{"formula": "C12H16FeN6O2S2", "sg": "P-1", "xc": "r2SCAN+rVV10", "valence-band hole effective mass at an angle of 8° to c [m0]": 30}
{"formula": "InOCl", "sg": "Pmmn", "xc": "r2SCAN+rVV10", "mean atoms-in-molecules (AIM) basin volume for In [Å3]": 12.8, "mean atoms-in-molecules (AIM) basin volume for O [Å3]": 14.0, "mean atoms-in-molecules (AIM) basin volume for Cl [Å3]": 31.3}